1. monoclinic O5OsSr in No. 9: r2SCAN+SOC E_g (r2SCAN+SOC) 1.76 eV
2. orthorhombic BeF4H5LiN2 in No. 33: r2SCAN+SOC E_g (r2SCAN+SOC) 6.30 eV